Simulation summary

SiGe5N8 [Pm, no. 6], +1.5% axial strain along [001] at fixed cross-section | DFT (r2SCAN) | mean distance to the nearest neighbour: 1.813 Å | shortest distance from N to its first shell of neighbours: 1.745 Å | longest distance from N to its first shell of neighbours: 1.884 Å
Cu2CN2 [I4/mmm, no. 139], biaxially strained by -2.25% in the (100) plane, cell otherwise fixed | DFT (PBEsol) | mean distance to the nearest neighbour: 1.559 Å | shortest distance from N to its first shell of neighbours: 1.237 Å | longest distance from N to its first shell of neighbours: 1.237 Å